First-principles data

Formula	Space group	System	Functional	Remark	Result
isolated K⁰–Pb⁰ atom pair	-	lowest-energy state found, with respect to the isolated atoms	scalar-relativistic Hartree-Fock	not checked against measurements; lacks spin-orbit coupling, which matters here	two-body interaction energy at 1.6 Å separation 23.87 eV; two-body interaction energy at 1.8 Å separation 12.74 eV; two-body interaction energy at 2 Å separation 6.912 eV; two-body interaction energy at 2.2 Å separation 3.592 eV; two-body interaction energy at 2.4 Å separation 1.557 eV; two-body interaction energy at 2.6 Å separation 0.347 eV
thermal ALD of Co on Co(0001) from CoCl2, then CH3OH	-	doses: 10 Pa for 2 s then 100 Pa for 10 s, with 5 s purges	a mean-field microkinetic model on r2SCAN+rVV10//rev-vdW-DF2 (worse than guessing on published processes)	this model missed its lab check; growth may be false or begin too cold, as the functionals may put it too far downhill; no growth of Co; that may be false, as this functional puts deposition too far uphill	net GPC (Co, 300 °C) 0.00 atoms/nm²; net GPC (Co, 400 °C) 0.00 atoms/nm²
gas-phase reaction Al(iBu)3 + NH3 → Al(iBu)2(NH2) + isobutane	-	-	PBE0-D3(BJ)	-	transition-state imaginary wavenumber (magnitude) 1428 cm-1; transition-state N-H bond length (bond being broken) 1.314 angstrom; transition-state Al-C bond length (bond being broken) 2.190 angstrom; d(C-H) of the forming bond in the transition state 1.443 angstrom; d(Al-N) of the forming bond in the transition state 1.930 angstrom
gas-phase dissociative electron attachment e⁻ + ZrCl(OMe) → ZrCl⁻ + OCH3	-	-	PBE0-D3(BJ)//ωB97X-D3(BJ)	not checked against measurements; a ground state's spin is unsure	reaction threshold energy from thermochemistry at 0 K 4.07 eV
Ga substituting for Hf near the a-HfO2/a-InGaZn4O7 interface	-	z = 6.1 Å into a-HfO2 (z = 0 at interface 1), bonding neighbors: 7 O	DFT-HSE06	one site in one model	net magnetic moment (spin only) in charge state +1 0.00 Bohr magnetons; nearest-neighbor distance of the Ga atom, to O, charge state +1 1.868 angstrom; Q(Ga) from IAO analysis, charge state +1 1.05 e
MoSi2 (molybdenum disilicide)	I4/mmm, tetragonal	hydrogen atoms inserted at random interstitial positions, concentration of 5.8 per 100 host sites	DFT-PBEsol	-	root-mean-square displacement of atoms from their ideal lattice positions 0.06 angstrom; largest principal strain against the perfect crystal at equal volume (in any cell, uncertain by up to 2 points) 0.2 %; mean number of silicon neighbours around an interstitial 2; mean number of molybdenum neighbours around an interstitial 2
amorphous Si3N4 with 4.3 NH2 and 4.3 NH per nm²	-	(cyclopentadienyl)tris(dimethylamido)hafnium adsorbed on a full inhibitor layer of methanesulfonic acid (bound by MeSO3H + NH2* → CH3SO3* + NH3; 3.4 per nm²), less one molecule per cell,, 1.16 nm² cell	transition-state theory on rev-vdW-DF2//r2SCAN+rVV10	not checked against measurements; one patch of a glass that a learned potential made; the slab has a lower form; with estimated vibrations	kB T² d ln k_des/dT for molecular desorption at 250 °C 0.74 eV; base-10 logarithm of the rate constant for desorption of the intact molecule in s⁻¹ at 150 °C 10.2; base-10 logarithm of the rate constant for desorption of the intact molecule in s⁻¹ at 250 °C 11.9; base-10 logarithm of the rate constant for desorption of the intact molecule in s⁻¹ at 350 °C 13.1
gas-phase reaction MoO(OiPr)4 → Mo(O)H(OiPr)3 + Me2CO	-	-	ωB97M(2)//PBE0-D3(BJ)	not checked against measurements	enthalpy change of the reaction at 298 K 134.3 kJ/mol
non-crystalline InGaZnO4	-	Zn atom (neighbours O at 1.90, 1.90, 1.97 and 2.12 Å; nearest metal Zn at 2.78 Å; 4.67 Å from the defect) at an O vacancy (charge +1; the missing O was bonded to 2 Ga and 1 Zn; nearest metals Ga at 2.3 Å, Zn at 2.7 Å, Ga at 3.2 Å, Ga at 3.3 Å and Zn at 3.5 Å)	DFT-r2SCAN	a learned potential made the glass; this form is never the stable one in HSE06	integrated s spin density within the atom's PAW sphere -0.003 electrons; p-projected spin density integrated over the atomic PAW sphere -0.002 electrons; atomic d spin population ρd within the PAW radius 0.009 electrons
gas-phase ion-pair formation e⁻ + GaMe2(OMe) → GaMe(OMe)⁺ + CH3⁻ + e⁻	-	-	CCSD(T)//ωB97X-D3(BJ)	not checked against measurements	reaction threshold energy from thermochemistry at 0 K 9.76 eV
isolated Ga atom on substrate-free 1H-TaS2 single layer with a through-thickness S divacancy, one S atom missing from each face at the same lateral site	-	as adsorbed	rev-vdW-DF2	-	Bader charge of Ga 0.42 e; m_Hirshfeld(Ga) 0.00 Bohr magnetons; total spin moment of the cell 0 Bohr magnetons; minimum Ga–Ta separation 2.79 angstrom
the gas-phase dissociative electron attachment e⁻ + SiClBr2 → SiClBr + Br⁻	-	-	ωB97M-V//ωB97X-D3(BJ)	not checked against measurements	reaction threshold energy from thermochemistry at 0 K -1.26 eV